First-principles data

## LaCoSi2 [Cmcm], on the lattice of LaCoGe2
DFT-r2SCAN results
DOS within ~0.2 eV of E_F: 0.571 states/eV per atom

## In₃GaNAs₃ [R3m], P = 4 GPa
DFT (LDA) results
DOS within ~0.2 eV of E_F: 0.128 states/eV per atom

## CaMn2NP [Cmcm]
WC results
DOS within ~0.2 eV of E_F: 0.619 states/eV per atom
spin polarization ratio near the Fermi energy: -21.59 %
highest spin moment of any atom: 0.877 Bohr magnetons

## ZrTaGa₄ [P6/mmm], in the ZrScGa₄ lattice
DFT-PBEsol results
DOS within ~0.2 eV of E_F: 0.874 states/eV per atom

## Zr₃GeP [Cmcm]
DFT-r2SCAN results
DOS within ~0.2 eV of E_F: 0.603 states/eV per atom
G_VRH: 54.57 GPa
E_VRH: 142.8 GPa
ν (Hill average): 0.308
longitudinal sound velocity v_l (polycrystalline): 5.620 km/s
v_t (polycrystal): 2.958 km/s

## NaCl-type GaTe, -0.75% uniaxial deformation along [001]
OFR2 results
DOS within ~0.2 eV of E_F: 0.391 states/eV per atom
avg. Fermi velocity v_F: 11.45 10⁵ m/s
elastic strain energy: 0.407 meV atom⁻¹
uniaxial stress (tension positive): -0.570 GPa

## Sr₂Pt₄AgSb₃ [P4̄m2], -3% uniaxial deformation along [001]
rVV10 results
remark: doubtful
DOS within ~0.2 eV of E_F: 0.376 states/eV per atom

## Zr₅Mo₂ [I4/mmm]
DFT-HSE06 results
DOS within ~0.2 eV of E_F: 0.912 states/eV per atom

## NbZrN₂ [P6̄m2]
PBEsol+SOC results
DOS within ~0.2 eV of E_F: 0.380 states/eV per atom

## gamma TiAl, sheared by +3% between the [110] and [001] axes
LDA (VWN) results
DOS within ~0.2 eV of E_F: 0.940 states/eV per atom
avg. Fermi velocity v_F: 3.580 10⁵ m/s

## FePtCu₂ [I4̄m2]
DFT (LDA) results
DOS within ~0.2 eV of E_F: 0.756 states/eV per atom
avg. Fermi velocity v_F: 2.980 10⁵ m/s
spin polarization ratio near the Fermi energy: -58.63 %
G_VRH: 70.76 GPa
E_VRH: 191.7 GPa
C11: 268.9 GPa

## Ga₃P₂As [Immm], in the In₃P₂As lattice
rSCAN results
DOS within ~0.2 eV of E_F: 0.618 states/eV per atom

## Be₂Ge [Fm3̄m]
DFT-HSE06 results
DOS within ~0.2 eV of E_F: 0.046 states/eV per atom

## VWGe₄ [C2/m], (100) in-plane biaxial strain of -2.4%
SCAN results
DOS within ~0.2 eV of E_F: 0.350 states/eV per atom

## V5WRu4 [P4/mmm]
DFT (LDA) results
DOS within ~0.2 eV of E_F: 1.258 states/eV per atom

## Al₅Sn₃ [P4/mmm]
TM results
DOS within ~0.2 eV of E_F: 0.436 states/eV per atom

## BaCuSO [Pmmm], +0.75% uniaxial deformation along [001]
r2SCAN+D3(BJ)-ATM results
DOS within ~0.2 eV of E_F: 0.375 states/eV per atom
avg. Fermi velocity v_F: 4.587 10⁵ m/s

## Hf2FeN [P63/mmc], on the lattice of Hf2GaN
rVV10 results
DOS within ~0.2 eV of E_F: 0.504 states/eV per atom
spin polarization ratio near the Fermi energy: 4.25 %
highest spin moment of any atom: 1.561 Bohr magnetons

## FeCo₂Ni [I4̄m2], (001) in-plane biaxial strain of -0.8%
DFT (LDA) results
DOS within ~0.2 eV of E_F: 1.020 states/eV per atom
avg. Fermi velocity v_F: 2.730 10⁵ m/s
spin polarization ratio near the Fermi energy: -25.98 %
highest spin moment of any atom: 2.417 Bohr magnetons
MCA energy (positive for easy-axis anisotropy): 0.055 meV atom⁻¹
uniaxial magnetocrystalline anisotropy constant K_u (positive for easy axis): 0.867 MJ/m³

## VNi₇ [Fm3̄m], (001) in-plane biaxial strain of +1%
DFT-r2SCAN results
remark: doubtful
DOS within ~0.2 eV of E_F: 0.933 states/eV per atom
spin polarization ratio near the Fermi energy: -76.81 %
highest spin moment of any atom: 0.996 Bohr magnetons

## FeMo [Pm-3m]
DFT-PBEsol results
DOS within ~0.2 eV of E_F: 1.040 states/eV per atom
avg. Fermi velocity v_F: 3.800 10⁵ m/s
spin polarization ratio near the Fermi energy: 45.90 %
highest spin moment of any atom: 1.786 Bohr magnetons

## GeTe [I4/mmm]
LAK results
DOS within ~0.2 eV of E_F: 0.245 states/eV per atom
avg. Fermi velocity v_F: 7.747 10⁵ m/s

## CrCoCuSn [P4/nmm]
DFT-PBEsol results
DOS within ~0.2 eV of E_F: 0.772 states/eV per atom
spin polarization ratio near the Fermi energy: 45.28 %
highest spin moment of any atom: 2.688 Bohr magnetons

## SnSeTe [C2/m], -1% biaxial strain in the (100) plane
DFT (LDA) results
remark: doubtful: the average over energy may be far from the value at the Fermi level itself, and can even change the other way
DOS within ~0.2 eV of E_F: 0.396 states/eV per atom